DFT results

isolated Sn adatom on Pt(111) at an A step (square microfacet) / transition-state theory on RPBE with PBEsol's prefactor (remark: the same calculation in r2SCAN+rVV10 missed its lab check on barriers; only a scale, as the barrier is under 3 kT) / terrace site-to-site jump frequency per path at 400 °C: 9e+10 s⁻¹